crystal	space group	system	method	remark	ionisation energy [eV]
wolframite-type MgMoO4(1 1 0) surface	-	terminated by 2 O over MgMo, from the bulk band edges	hybrid DFT (HSE06)	-	9.08
Ba2Cd(HPO4)2(H2PO4)2(0 1 1) surface	#14	terminated by H (out of BaHO2) over BaO2 (out of BaHO2) and HO, from the bulk band edges	DFT (r2SCAN)	-	6.47
ZnTa2O6(1 0 0) surface	#44	terminated by 2 O over ZnTa2O2, from the bulk band edges	DFT (r2SCAN)	-	7.29
BaSc2(SeO3)4(0 0 1) surface	#2	terminated by half a plane of BaSc over 2 O, from the bulk band edges	hybrid DFT (HSE06)	-	6.49
Ba3Al2As4(0 1 1) surface	#62	terminated by Ba over As, from the bulk band edges	r2SCAN+rVV10	-	3.79
Mg4TiN4(1 0 -1) surface	#2	terminated by Mg over N, Mg, N, Mg and MgN, from the bulk band edges	DFT (r2SCAN)	-	4.33
KErTe2	R-3m	(0001) surface, ending in half a plane of K over Te, from the bulk band edges	r2SCAN+rVV10	4f levels left out	1.87
Ba2Cu(OH)6(0 0 1) surface	#14	terminated by O over 2 H, Cu, half a plane of H and O, from the bulk band edges	DFT (r2SCAN)	-	4.96
ordered Mg0.5Zn0.5O(11-20) surface	#156	terminated by MgZnO2 over MgZnO2, from the bulk band edges	hybrid DFT (HSE06)	-	6.61
ordered Ge0.3125Si0.6875(0 1 0) surface	#1	terminated by Ge over Si and Si, from the bulk band edges	hybrid DFT (HSE06)	-	5.15
BaTiO3(10-11) surface	#194	terminated by O (out of BaO3) over Ba, from the bulk band edges	hybrid DFT (HSE06)	-	5.71
HgGa4Sb4Te(0001) surface	#160	terminated by half a plane of Hg over Sb, from the bulk band edges	hybrid DFT (HSE06)	-	4.51
ordered Mg0.75Hg0.25S(1 1 0) surface	#215	terminated by Mg2S2 over MgHgS2, from the bulk band edges	DFT (r2SCAN)	-	6.43
MgB4O7(1 0 0) surface	#63	terminated by O over B, from the bulk band edges	DFT (r2SCAN)	-	10.20
stibnite Sb2S3	Pnma	(101) surface, ending in S over S, from the bulk band edges	hybrid DFT (HSE06)	-	6.28
C8H4N4O2Pb(0 0 1) surface	#20	terminated by 2 H over O, from the bulk band edges	hybrid DFT (HSE06)	-	7.01
popovite (Cu5O2(AsO4)2)	-	(0 0 1) surface plane, terminated by Cu over O, from the bulk band edges	DFT (r2SCAN)	-	6.24
Sr3CoNb2O9(2 0 1) surface	#12	terminated by Sr2O2 (out of Sr3O3) over CoNb2O6, from the bulk band edges	r2SCAN+U	-	3.36
Hf3Ni4Sb4(0 0 1) surface	#121	terminated by half a plane of Ni over HfSb2, from the bulk band edges	DFT (r2SCAN)	-	4.75
Mg6SiO8(1 0 0) surface	#225	terminated by O over Mg4O2, from the bulk band edges	DFT (r2SCAN)	-	5.83
ZnTiN2(1 1 0) surface	#33	terminated by TiN over N, from the bulk band edges	DFT (r2SCAN)	-	5.05
double perovskite Nd2CoMnO6(0 1 0) surface	-	terminated by O over O and Nd, from the bulk band edges	hybrid DFT (HSE06)	4f levels left out	6.37
BaGdZn3GaO7(10-10) surface	#186	terminated by half a plane of O over BaGdZn, from the bulk band edges	hybrid DFT (HSE06)	-	6.28
CuBe2GaS4	I-42m	(102) surface, ending in 2 S over CuBe2GaS2, from the bulk band edges	hybrid DFT (HSE06)	-	6.27
SrGa2Se4(0 1 0) surface	#66	terminated by half a plane of Sr over Se, from the bulk band edges	hybrid DFT (HSE06)	-	4.68
CoMnV4O12(0 1 1) surface	#1	terminated by 4 O over 2 V and 2 O, from the bulk band edges	r2SCAN+U	-	7.93
Eu(ClO4)3	P63/m	(11-20) surface, ending in O over 2 O, half a plane of Cl2O2, 2 O, Cl, 2 O and Cl, from the bulk band edges	hybrid DFT (HSE06)	-	10.57
Ca7CuPt2O12(0 0 1) surface	#5	terminated by Ca over O, from the bulk band edges	hybrid DFT (HSE06)	-	4.95
Cu2MgSiSe4	Pmn21	(120) surface, ending in CuSe over MgSe and Se, from the bulk band edges	hybrid DFT (HSE06)	-	5.57
sulfoapatite Ba10(PO4)6S(0001) surface	-	terminated by Ba over 3 O, from the bulk band edges	DFT (r2SCAN)	-	3.80
C36H34N2NiO6(0 1 -1) surface	#2	terminated by H over H (out of C2OH), H, CH, H, H (out of CH2), C2H (out of C3H2), C (out of CN), N (out of CN), CH (out of C3H2), CH (out of CH2), H, C, C2O (out of C2OH) and 3 H, from the bulk band edges	r2SCAN+rVV10	-	4.77
Pr4N2Te3	Pnma	(011) surface, ending in Te over Pr, from the bulk band edges	hybrid DFT (HSE06)	4f levels left out	4.74